DFT results

formula; symmetry; system; theory; remark; result
ScBS3; I-4m2; (100) surface, 5.1 Å film; PBEsol; -; density of states N(E) averaged over approximately EF ± 0.2 eV 0.201 states/eV per atom
L10 IrV(110) surface; -; 11.5 Å film; PBEsol; -; γ_surf 3.3 J m⁻²
Li2ZrTeO6; R3; Nb substituting for Te, 1 in 4; PBEsol; -; "total magnetization of the cell 0.999 μB; largest local magnetic moment (spin contribution) 0.163 μB"
Au5Cd8; I-43m; -; LDA; doubtful; density of states N(E) averaged over approximately EF ± 0.4 eV 0.211 states/eV per atom
Ca6SiCO2; Fm-3m; -; LDA; doubtful: the cell and its end members may not have kept one structure; formation energy referenced to the Pm-3m phases of Ca3SiO and Ca3CO 16.60 meV atom⁻¹
V2MnCoSb2(11-20) surface; R3m; 4.1 Å film; r2SCAN; doubtful: it includes the strain energy of another functional's geometry; γ_surf 1.8 J m⁻²
CSi3(11-20) surface; P3m1; 8.4 Å film; PBEsol; -; γ_surf 0.7 J m⁻²
ordered Mg0.5Hg0.5Se0.5Te0.5; R3m; neutral Mg-on-Te antisite defect (MgTe), 28-atom cell; PBEsol; -; largest local magnetic moment (spin contribution) 0.004 μB
InLiO(110) surface; P4/mmm; 8.3 Å film; MACE-MPA-0 (machine-learned potential); -; γ_surf 0.6 J m⁻²
ordered Cd0.8Zn0.2S0.6Se0.4; R3m; -; WC; -; ΔEf -0.6 eV/atom
Pb5SnS4Se2; P-1; neutral Sn-on-Se antisite defect (SnSe), 24-atom cell, from the pure elements; SCAN; doubtful: it includes the strain energy of another functional's geometry; E_form 2.2 eV
Hf2TiNb2C2N3; Imm2; -; PET-OMat-S (machine-learned potential); -; bulk elastic modulus 256 GPa